Computed values

1. cubic Nb4Ru8Li3In (space group No. 221): revTPSS (remark: doubtful: it includes the strain energy of another functional's geometry) mixing enthalpy with respect to Fm-3m NbRu2Li and Fm-3m NbRu2In 28.52 meV per atom